Calculated properties

scalar-relativistic Hartree-Fock run on Hf–Os pair (neutral atoms, isolated), lowest electronic state found, relative to the separated-atom limit (remark: not checked against measurements) finished: E_int at R = 1 Å = 267.6 eV
scalar-relativistic r²SCAN run on Ru–Ag pair (neutral atoms, isolated), lowest electronic state found, relative to the separated-atom limit (remark: not checked against measurements) finished: E_int at R = 1.4 Å = 35.54 eV, E_int at R = 1.5 Å = 22.99 eV, E_int at R = 1.6 Å = 14.80 eV, E_int at R = 1.8 Å = 5.286 eV, E_int at R = 2 Å = 0.971 eV, E_int at R = 2.2 Å = -0.830 eV
scalar-relativistic r²SCAN run on Cr–Bi pair (neutral atoms, isolated), lowest electronic state found, relative to the separated-atom limit (remark: not checked against measurements; lacks spin-orbit coupling, which matters here) finished: E_int at R = 1.8 Å = 6.604 eV, E_int at R = 2 Å = 1.713 eV, E_int at R = 2.2 Å = -0.423 eV, E_int at R = 2.4 Å = -1.255 eV
scalar-relativistic PBE0 run on an isolated pair of neutral S and Hf atoms, lowest electronic state found, relative to the separate atoms (remark: not checked against measurements; lacks spin-orbit coupling, which matters here) finished: E_int at R = 0.9 Å = 196.4 eV, E_int at R = 1 Å = 123.3 eV, E_int at R = 1.1 Å = 77.92 eV, E_int at R = 1.2 Å = 50.16 eV, E_int at R = 1.3 Å = 31.92 eV, E_int at R = 1.4 Å = 18.75 eV
scalar-relativistic PBE0 run on Sc–Se pair (neutral atoms, isolated), lowest electronic state found, relative to the separated-atom limit (remark: not checked against measurements) finished: E_int at R = 1.2 Å = 49.11 eV, E_int at R = 1.3 Å = 32.11 eV, E_int at R = 1.4 Å = 20.64 eV, E_int at R = 1.5 Å = 12.20 eV, E_int at R = 1.6 Å = 6.290 eV, E_int at R = 1.8 Å = -0.543 eV
scalar-relativistic LDA run on He–Cr pair (neutral atoms, isolated), lowest electronic state found, relative to the separated-atom limit (remark: not checked against measurements) finished: E_int at R = 0.6 Å = 73.34 eV, E_int at R = 0.7 Å = 45.76 eV, E_int at R = 0.8 Å = 29.24 eV, E_int at R = 0.9 Å = 18.42 eV, E_int at R = 1 Å = 11.54 eV, E_int at R = 1.1 Å = 7.239 eV
scalar-relativistic CCSD(T) run on Li–Sr pair (neutral atoms, isolated), lowest electronic state found, relative to the separated-atom limit (remark: not checked against measurements) finished: E_int at R = 0.8 Å = 76.12 eV, E_int at R = 0.9 Å = 52.67 eV, E_int at R = 1 Å = 36.83 eV, E_int at R = 1.1 Å = 25.89 eV, E_int at R = 1.2 Å = 18.35 eV, E_int at R = 1.8 Å = 3.672 eV
scalar-relativistic PBE0 run on an isolated pair of neutral Rh and Re atoms, lowest electronic state found, relative to the separate atoms (remark: not checked against measurements; lacks spin-orbit coupling, which matters here) finished: E_int at R = 1.1 Å = 140.0 eV, E_int at R = 1.2 Å = 83.81 eV, E_int at R = 1.3 Å = 49.25 eV, E_int at R = 1.4 Å = 28.11 eV, E_int at R = 1.5 Å = 15.31 eV, E_int at R = 1.6 Å = 7.693 eV